At the PBE level, YLuAl2O6 (space group P-3m1) (+1.6% (10-10) biaxial strain) shows an average electron effective mass of 0.38 mₑ. At the PBEsol level, HfTiN (space group Cmmm) (ε_[100] = -1%, uniaxial) shows a near-Fermi-level density of states (DOS, window half-width ≈ 0.2 eV) of 0.454 states/eV per atom, a strain energy per atom of 1.557 meV per atom and a σ_uniaxial (tensile > 0) of -3.598 GPa. At the rev-vdW-DF2 level, GaPbTe (space group R-3m) (-0.5% (0001) biaxial strain) shows a near-Fermi-level density of states (DOS, window half-width ≈ 0.2 eV) of 0.527 states/eV per atom, a strain energy per atom of 0.303 meV per atom and an average in-plane stress (tensile positive) of -0.322 GPa. At the LDA level, BiTaTe4 (space group P-6m2) (remark: doubtful: it includes the strain energy of another functional's geometry) shows a ΔH_f of -0.10 eV per atom. According to SevenNet-0 (machine-learned potential), AgBiTa4O12 (space group P-1) (remark: without LO-TO splitting) has a top zone-centre optical mode of 939 cm^-1. According to PBEsol, Sr2ZrTiO6 (space group P4/mmm) (pressure: 6 GPa) has an atomic volume of 12.6 Å³ per atom. According to PBEsol, BeMg3O4 (space group P3m1) has an average electron effective mass of 0.38 mₑ. At the PBEsol level, L11 CuPt (space group R-3m) (remark: doubtful) shows a near-Fermi-level density of states (DOS, window half-width ≈ 0.2 eV) of 0.416 states/eV per atom.